DFT results

r²SCAN run on (110)_bcc//(111)_fcc Mo/Ir interphase boundary, lower crystal first, 14:15 ratio of surface cells, max. strain 1.1%, 11° between close-packed directions of adjacent crystals (remark: this method missed its lab check; an idealized interface) finished: W_a for Ir over Mo = 5.22 J m⁻²
GGA-PBEsol run on cation–anion codoped Pca2₁ Hf0.5Zr0.5O2 (Nb on 12.5% of cation sites, N on 6.25% of anion sites), stress-free, single Hf14Zr14Nb4O60N4 special quasirandom structure, collective polarization reversal through the Pbcm intermediate with oxygen crossing the cation planes (remark: not checked against measurements) finished: ferroelectric switching barrier = 132.1 meV per formula unit, ΔE between final and initial polarization states, E_final − E_initial, with dopants kept on their original sites = 6.4 meV per formula unit, P_s = ΔP/2 along the c axis = 66.3 μC/cm2
GGA-PBEsol run on Mg-doped tetragonal (P42/nmc) HfO2 with Mg on 3.12% of cation sites and compensating vacancies on 1.56% of O sites, film constrained in plane to the (001) net of the polar phase, biaxially strained by -3%, own lowest-energy orientation, alloy modeled by one Hf31MgO63 SQS (remark: the same calculation in r2SCAN+rVV10 missed its lab check; the tetragonal cell is distorted, and is tetragonal only on average) finished: energy relative to the polar orthorhombic Pca2_1 film = 17.5 meV per formula unit
harmonic transition-state theory on rev-vdW-DF2 run on CH2CC* → CHCC* + H* on the Si-terminated tetragonal MoSi2(112) surface (remark: this method missed its lab check on barriers) finished: log10 of the forward rate coefficient in s⁻¹ at 200 °C = 4.8, log10 of the forward rate coefficient in s⁻¹ at 300 °C = 6.2, log10 of the forward rate coefficient in s⁻¹ at 400 °C = 7.3, base-10 logarithm of the per-site reverse rate constant in s⁻¹ at 300 °C and unit coverages = 1.9